Calculated properties

compound & symmetry & system & theory & distance of the deepest charge transition level from the closer band edge, calculated with DD-RSH-CAM [eV] \\
\hline
Ba6ZrO8 & Fm-3m & interstitial Sr & the study of a defect in DD-RSH-CAM (with r2SCAN's lattice and size correction) & 0.84 \\